## WMoS4, sheet, +0.75% biaxial strain in its plane
DFT-PBE results
hole mass (harmonic mean over directions): 2.072 m_e
energy relative to the unstrained cell: 1.742 meV/atom
mean in-plane stress, positive in tension: 1.240 N/m

## hexagonal Th₅Sb₃ (P6₃/mcm), under 2 GPa
DFT-PBEsol results
volume: 28.8 Å³/atom

## Zr2Mo2C3Si (P63mc), -0.75% uniaxial strain along [1-100]
PET-MAD-S 1.6 (machine-learned potential) results
energy relative to the unstrained cell: 0.536 meV/atom
uniaxial stress, positive in tension: -1.808 GPa

## RbSrLaWO6 (F-43m)
PET-OMat-S (machine-learned potential) results
volume: 16.2 Å³/atom

## hexagonal VSn₂ (P6₄22), under uniaxial strain of +2.4% in the [0001] direction
DFT-PBE results
density of states within about 0.2 eV of the Fermi level: 0.631 states/eV per atom
spin polarisation near the Fermi level: 22.41 %
largest spin moment on one atom: 0.772 μB

## Mg2HfSiO6 (R3)
SevenNet-0+D3(BJ) (machine-learned potential) results
lowest optical phonon at the zone centre (negative if imaginary): 168.6 cm⁻¹

## tetragonal lithium indium oxide (P4/nmm), biaxially strained by +1.5% in the (001) plane
PBE+D3(BJ) results
strain normal to the (001) plane: -0.977 %

## ordered W₀.₅Mo₀.₅Te₂, 2D sheet
DFT (LDA) results
ionization energy: 5.07 eV